First-principles data

Calculations on In3SbSe6 (P-1) with HSE06 with spin-orbit coupling where it matters, over all directions yield an electron band mass of 0.55 mₑ.
With r²SCAN+rVV10, without spin-orbit coupling, over all directions, we obtain for orthorhombic GeS2 (Fdd2) an electron band mass of 1.87 mₑ.
Calculations on Ti3GeO8 (Immm) with r2SCAN yield an electron band mass of 1.07 mₑ.
Calculations on Bi3SbO7 (P-1) (carriers: electrons) with HSE06 without spin-orbit coupling, over all directions yield an electron band mass of 0.80 mₑ.
With r²SCAN, without spin-orbit coupling, over all directions, we obtain for BiRhO3 (bismuth rhodium oxide) (Pnma) an electron band mass of 1.99 mₑ.
Calculations on Ag2SnTe2S (Cmc21) with r²SCAN+rVV10 yield an electron band mass of 0.08 mₑ.
With HSE06 with spin-orbit coupling where it matters, over all directions, we obtain for AgAlGeSe4 (I-4) (carriers: electrons) an electron band mass of 0.47 mₑ.
Calculations on In4Se3S (R3m) (carriers: electrons) with HSE06 without spin-orbit coupling, over all directions yield an electron band mass of 0.15 mₑ.
With HSE06 with spin-orbit coupling where it matters, over all directions, we obtain for HgIn2Te2 (mercury indium telluride) (R-3m) an electron band mass of 0.51 mₑ.
Calculations on Zr3GeO8 (I-42m) with r2SCAN yield an electron band mass of 1.48 mₑ.
Calculations on cinnabar (HgS) (P3121) with r²SCAN+rVV10, without spin-orbit coupling, over all directions yield an electron band mass of 0.53 mₑ. Experimentally, HgS (β, F-43m) has an electron mass of 0.028 m_e.
Calculations on TlSrCl3 (thallium strontium chloride) (Pnma) (carriers: electrons) with HSE06 with spin-orbit coupling where it matters, over all directions yield an electron band mass of 1.92 mₑ.
With HSE06 with spin-orbit coupling where it matters, over all directions, we obtain for Ru2Ge3 (P-4c2) an electron band mass of 2.72 mₑ.
Calculations on TaMo2O6 (tantalum molybdenum oxide) (P42/mnm) with HSE06 with spin-orbit coupling where it matters, over all directions (remark: without spin-orbit coupling) yield an electron band mass of 1.06 mₑ.
Calculations on Lu3B5O12 (Pmna) with r²SCAN, without spin-orbit coupling, over all directions yield an electron band mass of 1.13 mₑ.
With HSE06 with spin-orbit coupling where it matters, over all directions, we obtain for Hg2SnSe4 (I-4) an electron band mass of 0.11 mₑ.
Calculations on orthorhombic CaSnO3 with r²SCAN, without spin-orbit coupling, over all directions yield an electron band mass of 0.42 mₑ.
With r²SCAN, without spin-orbit coupling, over all directions, we obtain for Sr3Nb2O8 (strontium niobium oxide) (R-3m) an electron band mass of 0.46 mₑ.
With HSE06 with spin-orbit coupling where it matters, over all directions, we obtain for ZnGaON (Pmc21) an electron band mass of 0.21 mₑ.
With HSE06 with spin-orbit coupling where it matters, over all directions, we obtain for FeSi-type OsSi (P213) an electron band mass of 1.48 mₑ.
With r²SCAN+rVV10, without spin-orbit coupling, over all directions, we obtain for Li2TeCl6 (P-31m) an electron band mass of 0.86 mₑ.
With HSE06 with spin-orbit coupling where it matters, over all directions, we obtain for β-Ba2TiO4 (carriers: electrons) an electron band mass of 0.77 mₑ.
With HSE06 with spin-orbit coupling where it matters, over all directions, we obtain for 2H-MoS2 (P63/mmc) an electron band mass of 0.64 mₑ. Experimentally, MoS2 (P63/mmc) has an electron mass of 0.85 m_e (approximate, electron-doped surface layer, density of order 1e13 cm-2, ARPES).
Calculations on Cd2ZnO3 (cadmium zinc oxide) (Imm2) with HSE06 with spin-orbit coupling where it matters, over all directions yield an electron band mass of 0.19 mₑ.
With HSE06 with spin-orbit coupling where it matters, over all directions, we obtain for orthorhombic ZnGeN2 an electron band mass of 0.23 mₑ.
Calculations on FeSi-type RuSi with HSE06 with spin-orbit coupling where it matters, over all directions yield an electron band mass of 1.65 mₑ.
With r2SCAN, we obtain for SiTe2 (I-42d) an electron band mass of 0.42 mₑ.
With r²SCAN+rVV10, without spin-orbit coupling, over all directions, we obtain for Ca3PN (Pm-3m) an electron band mass of 0.39 mₑ.
With r²SCAN, without spin-orbit coupling, over all directions, we obtain for Mg2GeSiN4 (I-4) an electron band mass of 0.38 mₑ.
Calculations on Ba(N3)Cl (P21/m) with r²SCAN, without spin-orbit coupling, over all directions yield an electron band mass of 1.04 mₑ.
With r²SCAN, without spin-orbit coupling, over all directions, we obtain for cubic pyrochlore Sc2Ge2O7 an electron band mass of 2.39 mₑ.
With r2SCAN, we obtain for Cd4TeS3 (R3m) an electron band mass of 0.13 mₑ.